Within vdW-DF3-opt2, BiSe (space group I4/mmm) is found to have a net magnetic moment μ of 0.00 μB per atom.

Nb2TiS6 (space group P6_3/mcm, #193) was studied in r²SCAN+rVV10 (remark: the magnetic order is undecided), where its net magnetic moment μ equals 0.00 μB per atom.

Within DFT (r2SCAN), MoC (space group I4_1md, #109) is found to have a net magnetic moment μ of 0.00 μB per atom.

Within r²SCAN+U+rVV10, In2Zn2Se5 (space group P3m1, #156) is found to have a net magnetic moment μ of 0.00 μB per atom.

Within DFT (r2SCAN), Rh7Ru5 (space group P3m1, #156) is found to have a net magnetic moment μ of 0.00 μB per atom.

Within r²SCAN+rVV10, Mo2W5Te14 (space group Ama2, #40) is found to have a net magnetic moment μ of 0.00 μB per atom.

Within hybrid DFT (HSE06), MoTaO4 (space group Pbcn, #60) is found to have a net magnetic moment μ of 0.00 μB per atom.

Within hybrid DFT (HSE06), Zn2Cs2O3 (space group C2/m, #12) is found to have a net magnetic moment μ of 0.00 μB per atom.

VTaO5 (space group Cmcm, #63) was studied in DFT (r2SCAN), where its net magnetic moment μ equals 0.00 μB per atom.

Cd2SnO4 (space group P4122) was studied in DFT (r2SCAN), where its net magnetic moment μ equals 0.00 μB per atom.

CaS2C2N2 (space group C2/c, #15) was studied in r²SCAN+rVV10, where its net magnetic moment μ equals 0.00 μB per atom.

Ta4AgLu11O28 (space group C2, #5) was studied in r²SCANh, where its net magnetic moment μ equals 0.00 μB per atom.

FeNi23Zn6O30 (space group Cm, #8) was studied in r²SCAN+U, where its net magnetic moment μ equals 0.03 μB per atom.

Within r²SCAN+rVV10, Ga4Na3KTe8 (space group P2_1, #4) is found to have a net magnetic moment μ of 0.00 μB per atom.

Within HSE06+D3, MgSe (space group P6_3/mmc, #194) is found to have a net magnetic moment μ of 0.00 μB per atom.

Within DFT (r2SCAN), Ni2Cu14Te15 (space group Pm, #6) is found to have a net magnetic moment μ of 0.00 μB per atom.